Computed values

Compound & Space group & Theory & Result \\
\hline
orthorhombic Cs2Au2ZrTe4 & C222, #21 & r²SCAN+rVV10 & electron effective mass along a 0.37 m₀; electron effective mass along [001] 0.53 m₀; electron effective mass along b 1.8 m₀ \\
orthorhombic Cs2Ag2ZrSe4 & C222, #21 & r²SCAN+rVV10 & electron effective mass along a 0.49 m₀; electron effective mass along [001] 0.72 m₀; electron effective mass along b 0.75 m₀ \\
La2ScVO6 & P21/c & r²SCAN+U & electron effective mass along b 1.2 m₀; electron effective mass along a 1.7 m₀ \\
tetragonal CuGa4AlTe8 & P-42m, #111 & r²SCAN+rVV10 & electron effective mass in the ab plane 0.40 m₀; electron effective mass along [001] 0.26 m₀ \\
tetragonal CdIn2CrCl6 & I4/m, #87 & r²SCAN+U+rVV10 & electron effective mass in the ab plane 1.2 m₀; electron effective mass along [001] 1.1 m₀ \\
monoclinic strontium magnesium tetrafluoride & P21/c, #14 & DFT (r2SCAN) & electron mass in a direction 13° away from the perpendicular to the b–c plane 0.52 m₀; electron effective mass along b 0.56 m₀; electron m* at 13° relative to the c axis 0.58 m₀ \\
rhombohedral RbScGa2Cl6 & R3, #146 & r²SCAN+rVV10 & electron effective mass in the ab plane 11 m₀; electron effective mass along [001] 6.2 m₀ \\
Pb2MgBr6 & C2/m & r²SCAN+rVV10 & electron effective mass along b 0.38 m₀; electron m* at 11° relative to the c axis 0.71 m₀; electron mass in a direction 11° away from the perpendicular to the b–c plane 1.4 m₀ \\
WSeS & P-3m1 & r²SCAN+rVV10 & electron effective mass in the ab plane 0.29 m₀ \\
orthorhombic C7H8N2O3 & Pnma, #62 & r²SCAN+rVV10 & electron effective mass along a 12 m₀; electron effective mass along [001] 14 m₀; electron effective mass along b 25 m₀ \\
monoclinic Cu3(TeO3)2Br2 & C2/m, #12 & r²SCAN+rVV10 & electron effective mass along b 0.76 m₀; m_e* at 5° from [101] 2.6 m₀; m_e* at 13° from [10−1] 6.9 m₀ \\
monoclinic NaNpBr5 & C2/c, #15 & r²SCAN+rVV10 & m_e* at 9° from [101] 7.7 m₀; electron effective mass along b 30 m₀; m_e* at 5° from [10−1] 38 m₀ \\
triclinic Mn5Si4O14 & P-1, #2 & r²SCAN+U & electron effective mass along b 6.5 m₀ \\
Tl3Cd2MnCl9 & P-3m1 & r²SCAN+U+rVV10 & electron effective mass in the ab plane 0.32 m₀; electron effective mass along [001] 0.36 m₀ \\
tetragonal Fr2MnF5 & P4/mmm, #123 & r²SCAN+U & electron effective mass in the ab plane 7.2 m₀ \\
tetragonal SrMg2H6 & P4/mmm, #123 & DFT (r2SCAN) & electron effective mass in the ab plane 0.46 m₀; electron effective mass along [001] 0.54 m₀ \\